First-principles data

Compound  System  Theory  Remark  Morse-corrected vibrational frequency [cm^-1]
α-cristobalite SiO2(101) with 4.9 single silanols per nm²  band of the O-H stretch of weakly hydrogen-bonded OH bonded to Si (one mode per cell) at the reacting site before the step O-H* + Si(nPr)Cl3 → O-Si(nPr)Cl2* + HCl, 1.6 nm² cell  r2SCAN+rVV10  such values missed their lab check in r2SCAN+rVV10; rough for a hydrogen-bonded group  3500
β-Si3N4(0001) surface terminated with 6.0 NH2 and 6.0 NH per nm²  band of the antisymmetric N-H stretch of weakly hydrogen-bonded NH2 bonded to Si (3 modes per cell) at the reacting site after the step N-H* + SiMe3(NMe2) → N-SiMe2(NMe2)* + CH4, 1.5 nm² per periodic cell  r2SCAN+rVV10  such values missed their lab check in r2SCAN+rVV10; the product may have lower forms; rough for a hydrogen-bonded group  3444